At the GGA-PBEsol level, orthorhombic ordered Si0.5Ge0.5 (space group Pmna, orthorhombic) (ε_biax = -3% in the (001) plane, all other strains zero) shows a lowest Γ-point phonon frequency excluding acoustic modes (imaginary reported as negative) of 60.00 1/cm.